DFT results

germanium-doped ZrO2, monoclinic P21/c polymorph, 6.25% cation-site doping (clamped to the polar phase's (111) plane at -1% biaxial strain, in its own lowest orientation, one quasi-random Zr30Ge2O64 cell) was studied in r2SCAN+rVV10 (remark: not checked against measurements; the monoclinic phase is strongly distorted), where its energy relative to the polar orthorhombic Pca2_1 film equals -0.1 meV per formula unit. Within LDA, Pca2₁ Hf0.5Zr0.5O2 with 6.25% Y on cation sites, compensated by vacancies on 1.56% of O sites (clamped to the polar phase's (001) plane at +3% biaxial strain, in its own lowest orientation, one quasi-random Hf15Zr15Y2O63 cell) (remark: not checked against measurements) is found to have an energy relative to the polar orthorhombic Pca2_1 film of -23.3 meV per formula unit. t-phase Hf0.5Zr0.5O2 (P42/nmc) with 6.25% Sc (cation-site basis) and 1.56% compensating O vacancies (O-site basis) (clamped to the polar phase's (001) plane at -1% biaxial strain, in its own lowest orientation, one quasi-random Hf15Zr15Sc2O63 cell) was studied in PBEsol (remark: the same calculation in r2SCAN+rVV10 missed its lab check), where its energy relative to the polar orthorhombic Pca2_1 film equals 32.0 meV per formula unit. Pca2₁ ZrO2 (clamped to the polar phase's (001) plane at 0% biaxial strain, in its own lowest orientation) was studied in LDA (remark: not checked against measurements), where its energy relative to the polar orthorhombic Pca2_1 film equals 0.0 meV per formula unit.